formula	symmetry	system	functional	remark	calculated gap at face [eV]
Ga4SnSb2Se	I-42m, tetragonal	(110) surface plane, top layer half a plane of Ga2Sb2, then Ga2SnSe	r2SCAN+rVV10	-	0.35
Pu(IO3)4	P4_2/n, tetragonal	(110) surface plane, top layer O, then I2O2	r2SCAN+rVV10	-	1.43
NaMn(CN)3	R-3, rhombohedral	(11-20) surface plane, top layer N (out of CN2), then C, N, CN (out of CN2), C, Na2Mn2, C and CN2	r2SCAN	-	0.44
NaUO2(BO3)	Pbcm, orthorhombic	(010) surface plane, top layer O, then U	r2SCAN	-	2.00
Sr2CoSbO6	C2/m, monoclinic	(111) surface plane, top layer 2 O, then O	r2SCAN+U	-	1.22
GaV2O5	C2/c	(001) surface, ending in half a plane of V over O	r2SCAN+U	-	0.39
NaLi3BaB6O12	R-3, rhombohedral	(01-12) surface plane, top layer O, then B	r2SCAN	-	4.29
ZnBe2Te3	Cc, monoclinic	(010) surface plane, top layer ZnBeTe, then Te	r2SCAN	-	2.15
β-Bi2Ti4O11	-	(40-3) surface plane, top layer O, then O and O	r2SCAN	-	2.16
Ba2CaUO6	P21/c	(010) surface, ending in O over O and Ba2CaUO2	r2SCAN	-	1.63
RbCrO3Cl	P21/c	(10-1) surface, ending in Cl over half a plane of O, Cr (out of CrO), Rb (out of RbO), O (out of RbO), O (out of CrO), Cl, half a plane of O and CrO	r2SCAN	-	2.68
Cu3VTe3S	R3m, rhombohedral	(11-20) surface plane, top layer CuTe, then CuVTeS	r2SCAN	-	0.60
CsNiI3	P63/mmc	(11-20) surface, ending in I over CsNiI	r2SCAN+U+rVV10	-	1.61
6H-ZnSe	-	(21-30) surface plane, top layer ZnSe, then ZnSe	r2SCAN	-	1.05
Ag3(NO3)2(N3)	Cmc2_1, orthorhombic	(110) surface plane, top layer O, then O, N (out of AgNO), AgO (out of AgNO) and AgNO2	r2SCAN	-	2.45
C5H16Cl2MgO9P2	P-1, triclinic	(001) surface plane, top layer H, then half a plane of H and H	r2SCAN+rVV10	-	5.08
CuSb2F12	P-1	(010) surface, ending in half a plane of Cu over 6 F	r2SCAN+rVV10	-	1.12
InSiTe3	P-31m, trigonal	(0001) surface plane, top layer 3 Te, then Si	r2SCAN+rVV10	-	0.65
double perovskite Ca3TeO6	-	(10-1) surface plane, top layer O, then O, O and Ca	r2SCAN	-	2.16
SeO2	P2_12_12_1, orthorhombic	(011) surface plane, top layer O, then Se, O and O	r2SCAN+rVV10	-	3.81
ScIn(AsO4)2	I-4m2, tetragonal	(100) surface plane, top layer 2 O, then ScInAs2O4	r2SCAN	-	3.32
NaCl-type TbN	-	(311) surface plane, top layer half a plane of Tb, then N	r2SCAN	4f levels left out	0.31
Ba2TiSi2O8	P4bm	(100) surface, ending in O over Ba	r2SCAN	-	3.59
RbCuO	I4/mmm, tetragonal	(001) surface plane, top layer RbCuO, then RbCuO	r2SCAN	-	1.11